Computed values

compound  symmetry  system  theory  remark  substitution energy [eV]
Ca2Cu3ZnGa4  No. 115  Al incorporated on the Ga sublattice (site 3 of 3), 1 in 16  BEEF-vdW  doubtful: it includes the strain energy of another functional's geometry  0.24
BaAl2S2Se2  Cccm  O substituting for S, 1 in 8  PBEsol+D3  doubtful: it includes the strain energy of another functional's geometry  -1.83
Sc3Cu2Zn  No. 123  Al incorporated on the Zn sublattice, 1 in 4  vdW-DF-cx  doubtful: it includes the strain energy of another functional's geometry  -0.24
Zr3Nb3C2N4  P4mm  Pb substituting for Nb (site 1 of 3), 1 in 12  r²SCAN+rVV10  doubtful: it includes the strain energy of another functional's geometry  5.63
AuAlS2  Ibam  Si substituting for Al, 1 in 8  rev-vdW-DF2  -  2.89
Au7Ag5  No. 12  In incorporated on the Ag sublattice (next to 5 Ag and 7 Au), 1 in 15  TM  doubtful: it includes the strain energy of another functional's geometry  -0.48
Cs2PdI2Br4  I4/mmm  Se substituting for Br, 1 in 16  PBEsol  doubtful  1.34
ZrTiSe2Te2  -  P incorporated on the Te sublattice (site 4 of 4) in a sheet, 1 in 12  AM05  doubtful: it includes the strain energy of another functional's geometry  0.83
Ti7As2S2  No. 44  Se incorporated on the S sublattice, 1 in 6  r2SCAN  -  0.89
ditungsten boride  No. 140  Al incorporated on the W sublattice, 1 in 16  HSE06  -  0.31
PdRhSe3  No. 148  Nb incorporated on the Rh sublattice, 1 in 6  HSE06  doubtful: it includes the strain energy of another functional's geometry  -0.35
purple plague (AuAl2)  -  Nb incorporated on the Au sublattice, 1 in 8  PBEsol  -  3.17
In6GaAs7  No. 8  Se incorporated on the As sublattice (site 3 of 7), 1 in 21  PBEsol  doubtful  -0.34
Ni3In  No. 194  Sb incorporated on the In sublattice, 1 in 6  PET-OMat-S (machine-learned potential)  -  -0.39
silver dimolybdate  No. 2  Hg incorporated on the Ag sublattice (5-fold site), 1 in 8  LDA  doubtful: it includes the strain energy of another functional's geometry  0.33
Co3PtAl4  No. 123  Ge incorporated on the Al sublattice, 1 in 16  PBEsol  -  1.10
YNi3AuB  No. 162  C incorporated on the B sublattice, 1 in 6  HSE06  -  1.15
Sr3NBi  No. 194  P incorporated on the N sublattice, 1 in 6  PBEsol  -  0.80
potassium niobium oxide  No. 6  Al incorporated on the Nb sublattice, 1 in 8  r2SCAN  doubtful: it includes the strain energy of another functional's geometry  4.98
PdTeI  No. 131  Br incorporated on the Te sublattice, 1 in 8  HSE06  doubtful: the cells may differ in a second way, such as a distortion that only some of them made, so their differences needn't come from the stated change  0.18
Y2Cu3Zn4Al  No. 115  Si incorporated on the Al sublattice, 1 in 4  PET-OMAD-S (machine-learned potential)  -  -0.10
AlB2-type yttrium diboride  -  Bi incorporated on the Y sublattice, 1 in 8  r²SCAN+SOC  -  4.47
tetragonal scheelite BiVO4  I41/a  Hf substituting for V, 1 in 4  r2SCAN  -  -0.65
In5Ga2P5As2  No. 8  Sn incorporated on the Ga sublattice (next to 4 P), 1 in 6  SCAN+rVV10  doubtful: it includes the strain energy of another functional's geometry  1.03
breyite (CaSiO3)  P-1  In substituting for Ca (site 3 of 3), 1 in 6  PBEsol  -  5.26
PtPd2Ge4  No. 166  Ni incorporated on the Pt sublattice, 1 in 4  BEEF-vdW  doubtful: it includes the strain energy of another functional's geometry  0.61
Cd4ZnSeTe4  No. 119  Al incorporated on the Cd sublattice (next to 4 Te), 1 in 20  r2SCAN  doubtful  0.95
TaMo3Se7Te  P1  As substituting for Se (site 1 of 7), 1 in 14  r²SCAN+D3(BJ)-ATM+SOC  doubtful: it includes the strain energy of another functional's geometry  1.49
Hf4CuSi  P4/mcc  Nb substituting for Hf, 1 in 16  r²SCAN+D3(BJ)  -  0.12
Ca2AlGeAs  No. 2  P incorporated on the As sublattice, 1 in 6  r²SCAN+rVV10  -  0.02
hexagonal tungsten disilicide  No. 180  Ti incorporated on the Si sublattice, 1 in 18  PBEsol  -  0.39
MnRhCoSi  No. 216  Ga incorporated on the Co sublattice, 1 in 8  r2SCAN  doubtful  1.62